Calculated properties

- cubic AgBiBr6CsK in F-43m, #216, +2.25% biaxial strain parallel to (110): PET-MAD-S 1.6 (machine-learned potential) strain energy 1.735 meV atom⁻¹, ⟨σ_∥⟩ (tension positive) 0.513 GPa
- perovskite BaZrS3 in Pnma, +3% biaxial strain in the (100) plane, other dimensions held: r2SCAN strain energy 17.55 meV atom⁻¹, ⟨σ_∥⟩ (tension positive) 3.534 GPa
- trigonal AlCHfTa in P-3m1, #164, uniaxially strained by -1.2% along [0001]: PET-MAD-S 1.6 (machine-learned potential) strain energy 1.974 meV atom⁻¹, σ (uniaxial, tension positive) -3.385 GPa
- trigonal Al3AsSb2 in P3m1, #156, uniaxially strained by -3% along [11-20]: PBE strain energy 6.929 meV atom⁻¹, σ (uniaxial, tension positive) -2.661 GPa
- HfO2 in P42/nmc, -2.4% uniaxial strain along [001]: MACE-MPA-0+D3(BJ) (machine-learned potential) strain energy 6.374 meV atom⁻¹, σ (uniaxial, tension positive) -8.047 GPa
- Ni3Cu2Al5 in P4/mmm, -3% uniaxial strain along [110]: PBEsol (remark: doubtful) strain energy 6.524 meV atom⁻¹
- Cd3SSeTe in Imm2, +2% biaxial strain in the (001) plane, other dimensions held: PET-OMAD-S (machine-learned potential) strain energy 7.370 meV atom⁻¹, ⟨σ_∥⟩ (tension positive) 1.963 GPa
- monoclinic HgS2Se2Zn3 in Cm, #8, uniaxially strained by +0.75% along [100]: Stillinger-Weber (force field) strain energy 0.321 meV atom⁻¹, σ (uniaxial, tension positive) 0.615 GPa
- rhombohedral GaP in R-3m, #166, +0.75% biaxial strain parallel to (0001): LDA strain energy 1.335 meV atom⁻¹, ⟨σ_∥⟩ (tension positive) 1.430 GPa
- monoclinic Br4Sn in P21/c, #14, +0.75% [010]/[001] shear strain: r2SCAN+D3(BJ) strain energy 0.030 meV atom⁻¹, shear stress σ_s 0.036 GPa
- matlockite-type CaClF, +1.2% biaxial strain parallel to (100): r2SCAN strain energy 1.213 meV atom⁻¹, ⟨σ_∥⟩ (tension positive) 1.157 GPa
- NiAs-type MnSb in P63/mmc, +2% biaxial strain in the (0001) plane: SevenNet-0 (machine-learned potential) strain energy 5.055 meV atom⁻¹, ⟨σ_∥⟩ (tension positive) 2.001 GPa